Simulation summary

compound & symmetry & system & theory & calculated energy band gap [eV] & experiment \\
\hline
ordered ZnIn0.5Al1.5O4 & R-3m & pressurized to 4 GPa & DFT (PBEsol) & 2.9 & - \\
cubic SrSnO3 & Pm-3m & - & GW (G0W0@PBEsol) & 2.4 & SrSnO3 (orthorhombic, Pnma): optical gap 3.88 eV (powder, UV-Vis reflectance) \\